When a surface O atom (bonded to 5 Al; 2.1 Å below the adsorbate-free surface's top heavy atom) beside the adsorbed product of the step Hf(NEtMe)4 → Hf(NEtMe)3* + NEtMe* on bare (0001) surface of α-Al₂O₃ (at a coverage of 0.73/nm²) is calculated with r2SCAN+rVV10 (remark: the product may have lower forms), the shortest bond length O-Al is 1.88 Å and the longest bond length O-Al is 2.23 Å.